Simulation summary

At the LDA level, a bilayer of GaSe-type Ga2SSe (Se-Ga-Ga-S from the bottom) on H-MoTe2 in AbA CbbC stacking (site letters run upward, cations lowercase and anions uppercase, layers constrained to equal in-plane lattice constants) (remark: not checked against measurements) shows an energy relative to AbA BaaB stacking of 25.25 meV per unit cell, a vdW gap d_vdW (atomic plane to atomic plane) of 3.316 Å, an electrostatic potential jump from the vacuum below to the vacuum above of -157.1 mV, an ω_shear (rigid layers) of 11.9 cm-1 and a rigid-layer breathing mode frequency of 23.0 cm-1.